* trigonal Nb10Pb7 (space group P-31m, No. 162), -2.4% equibiaxial strain in (0001): r2SCAN-L density of states within about 0.4 eV of the Fermi energy 0.679 states/eV per atom
* CdSnSTe (space group Cm): BLYP (remark: doubtful: it includes the strain energy of another functional's geometry) formation energy from the elements -0.27 eV atom⁻¹